First-principles data

compound & space group & method & result \\
\hline
cubic NaSbTe$_{2}$ & Fd$\bar{3}$m, #227 & DFT-r2SCAN & E$_{f}$ -0.5 eV per atom \\
LiAl(TeO3)2 & P21 & DFT-r2SCAN & theoretical electronic band gap 4.5 eV \\